First-principles data

With r2SCAN+U shifted to the HSE06 gap, we obtain for BaInCrF₆ in P3m1, trigonal a refractive index at 589 nm (E ⊥ c) of 1.80 and a refractive index nc at 589 nm of 1.78.
With r2SCAN shifted to the HSE06 gap, we obtain for YCuS₂ in P4̄2₁m, tetragonal a refractive index at 589 nm (E ⊥ c) of 2.87 and a refractive index nc at 589 nm of 2.68.
Calculations on LiLa₂CuO₂Te₂ in P4̄m2, tetragonal with r2SCAN shifted to the HSE06 gap yield a refractive index at 589 nm (E ⊥ c) of 2.76 and a refractive index nc at 589 nm of 2.68.
With r2SCAN shifted to the HSE06 gap, we obtain for Rb₂NbOF₅ in I4mm, tetragonal a refractive index at 589 nm (E ⊥ c) of 1.49 and a refractive index nc at 589 nm of 1.60.